We ran DFT-r2SCAN on defect chalcopyrite zinc indium telluride and found that its powder d_eff is 79.3 pm/V, its maximum SHG coefficient d for parallel pump and harmonic polarizations is 108 pm/V and its Miller's rule coefficient Δ is 0.171 pm/V.
When monoclinic Ag₂Al₂TeSe₃ in C2 is calculated with DFT-r2SCAN, the powder d_eff is 15.5 pm/V, the maximum SHG coefficient d for parallel pump and harmonic polarizations is 26.4 pm/V and the Miller's rule coefficient Δ is 0.092 pm/V.
We ran DFT-r2SCAN on hexagonal dirubidium disulfide (Rb₂S₂) in P6̄2m and found that its powder d_eff is 0.17 pm/V, its maximum SHG coefficient d for parallel pump and harmonic polarizations is 0.25 pm/V and its Miller's rule coefficient Δ is 0.022 pm/V.
When cubic BaSrAuSb in F4̄3m is calculated with DFT-r2SCAN, the powder d_eff is 53.6 pm/V, the maximum SHG coefficient d for parallel pump and harmonic polarizations is 73.2 pm/V, the refractive index is 4.064 and the Miller's rule coefficient Δ is 0.014 pm/V.